Simulation summary

Crystal & Space group & Case & Theory & Remark & Result & expt. \\
\hline
W3GeSi5 & Imm2 & Ga substituting for Si (next to 5 Si and 5 W), 1 in 15 & PBE & - & cell parameter a 3.252 Å; b-axis lattice constant 9.756 Å; lattice parameter c 7.978 Å; average bond length at the dopant site (10 nearest neighbors) 2.672 Å; atomic volume change ΔΩ/Ω0 0.704 % & - \\
orthorhombic HfTiNbN3 & #44 & - & PBEsol & - & average volume per atom 10.5 Å³/atom & - \\
rhombohedral CoSnCl6 & #146 & 2D form, 2 layers & rev-vdW-DF2 & - & calculated band gap Eg 0.00 eV & - \\
monoclinic MgZn5O6 & #8 & - & PBE & - & mean interatomic distance between zinc and its 4 nearest neighbouring atoms 2.003 Å & - \\
rutile titanium dioxide(110) slab & #136 & 16.1 Å film & PET-MAD-S 1.6+D3(BJ) (machine-learned potential) & - & specific surface energy 1.05 J m⁻² & TiO2 (rutile, P42/mnm): mean surface energy 2.2 J/m² (calorimetry) \\
wurtzite InSb & P63mc & (10-10) surface, 15.9 Å film & PBE & - & EA 3.87 eV & InSb (F-43m): electron affinity 4.57 eV \\
strontiofluorite (strontium fluoride) & - & - & LDA & doubtful: it includes the strain energy of another functional's geometry & E_f -4.18 eV per atom & formation enthalpy -288.89 kcal/mol \\
CsCl-type CoSi & Pm-3m & (110) surface, 5.8 Å film & PBEsol & - & electronic density of states near the Fermi level (within about 0.2 eV) 0.627 states/eV per atom; spin polarization near EF 2.61 %; maximum spin magnetic moment on a single atom 0.173 μB & - \\